First-principles data

Q: What does HSE06 on r²SCAN geometries give for P-substituted SiGe (F-43m, Si-site dopant fraction 6.25%, dopant concentration 1.5×10²¹ cm⁻³) (neutral dopants arranged periodically in an ordered alloy, fixed undoped r2SCAN cell, without spin-orbit interaction) (remark: this method missed its lab check; the sampled k-points may miss some valleys)?
A: The optical mass m$_{opt}$ with the donors replaced by host atoms and jellium at the same free-electron count is 0.374 m0 and the bare free-carrier plasmon energy of the impurity-free host with the same number of added electrons in jellium is 2.32 eV.

Q: What does transition-state theory on ωB97M-V//r²SCAN+rVV10 with a CCSD(T) cluster correction give for the reaction P(SiH3)3(g) + Cl* → P(SiH3)2* + SiH3Cl(g) (exchange with a surface group; the two bonds swap partners) at a surface Ge atom next to Ge on chlorine-passivated silicon (001) surface with 2×1 periodicity (cell cross-section 2.36 nm² parallel to the surface) (remark: not checked against measurements)?
A: The log10 k$_{ads}$→TS (k in s⁻¹) at 800 °C is 5.3 and the log10 k$_{ads}$→TS (k in s⁻¹) at 1000 °C is 5.9.

Q: What does ωB97M-V//r²SCAN+rVV10 give for the reaction O-H* + Hf(NEt2)4 → O-Hf(NEt2)3* + HNEt2 (first ligand exchange) on α-cristobalite SiO2(101) with 4.9 single silanols per nm² (1.63 nm² cell) (remark: not checked against measurements; includes a rearrangement after desorption; other bonds change too)?
A: The product desorption energy is -0.44 eV.

Task: estimate the HSE06 on r²SCAN geometries (VASP) result for substitutional Sn on the Si site at the (6,2) double Shockley stacking fault on the (0001) plane in hexagonal silicon carbide (SiC) (P6$_3$mc) (4H polytype, Zhdanov notation read towards the Si face, charge state 0) (remark: not checked against measurements).
Answer: E$_{seg}$ (site nearest the SF plane vs. bulk h site, negative = bound) 0.040 eV and ΔE$_{seg}$ = E(lowest-energy site near fault) − E(bulk hexagonal site) 0.040 eV

Task: estimate the r²SCAN+rVV10 result for Cu on Zr's site in free-standing monolayer 1T-ZrS2 (remark: such values missed their lab check).
Answer: (+2/+1) thermodynamic transition level above the valence band edge -0.22 eV, (+2/+1) thermodynamic transition level below the conduction band edge 1.75 eV, Fermi-level position of the +2/+1 charge-state transition, with the vacuum level as zero -7.02 eV, (+1/0) thermodynamic transition level above the valence band edge 0.58 eV, (+1/0) thermodynamic transition level below the conduction band edge 0.96 eV and Fermi-level position of the +1/0 charge-state transition, with the vacuum level as zero -6.22 eV

Task: estimate the ωB97M-V//PBE0-D3(BJ) result for the gas-phase reaction Ga(tBu)3 + HF → Ga(tBu)2F + isobutane.
Answer: heat of reaction at 298 K (ΔH, negative if exothermic) -145.8 kJ mol⁻¹, reaction free energy at 298 K and 1 bar -160 kJ mol⁻¹, reaction free energy at 500 K and 1 bar -169 kJ mol⁻¹ and reaction free energy at 700 K and 1 bar -177 kJ mol⁻¹

Task: estimate the CCSD(T)//ωB97X-D3(BJ) result for the gas-phase ion-pair formation e⁻ + InMe3(PH3) → InMe2(PH3)⁺ + CH3⁻ + e⁻ (remark: not checked against measurements).
Answer: minimum energy thermochemically required for the reaction at 0 K 8.00 eV

Task: estimate the r2SCAN result for Zr_Ni at the (112) APB in cubic nickel monoaluminide (NiAl) (Pm$\bar{3}$m) (one half-crystal displaced by 1/2[11$\bar{1}$] relative to the other) (remark: not checked against measurements; the reference site may not be converged; may be too low, as whole planes slid).
Answer: segregation energy at the site closest to the fault plane (negative = bound) -1.571 eV

Q: What does rev-vdW-DF2 give for N$_2$H$_4$ adsorbed on the Rh(211) surface precovered with 9.4 × 10^14 NH/cm² (1.07 nm² of surface per periodic cell)?
A: The net atoms-in-molecules (AIM) charge of the adsorbate is 0.13 e, the change in surface work function after adsorption is -0.49 eV and the wavenumber of the stiffest harmonic adsorbate mode is 3378 cm⁻¹.

Q: What does RPBE//rev-vdW-DF2 give for the reaction Al(C2H5)2(Cp)* → Al(C2H5)2* + (Cp)* on Al/Co-terminated CoAl(110) (remark: the program warned about an electronic state; no saddle was found on the path)?
A: The energy barrier of the proposed pathway from the adsorbed reactant is 0.26 eV and the apparent activation energy along the proposed path, relative to the reactant in the gas phase is -0.63 eV.

Q: What does DD-r²SCAN give for a substitutional N impurity at the O site neighboring an O vacancy ($\mathrm{N_{O}}$–$\mathrm{V_{O}}$) in beta-gallium(III) oxide (C2/m) (ground-state structure at each charge state q) (remark: the supercell may bias an open shell's anisotropy; not checked against measurements)?
A: The change in formation energy per unit tensile biaxial strain in the (001) plane for charge state +2 with the Fermi level at the valence band maximum is -87 meV/% and the first derivative of the defect formation energy with respect to tensile strain, [100] uniaxial stress, q = +2, Fermi level pinned at the top of the valence band is -6 meV/%.

Task: estimate the ωB97M-V//ωB97X-D3(BJ) result for the process e⁻ + ZrCl$_3$(NH$_2$) → ZrCl$_3$⁻ + NH$_2$ (DEA, gas phase) (remark: not checked against measurements; a ground state's spin is unsure).
Answer: minimum energy thermochemically required for the reaction at 0 K 2.81 eV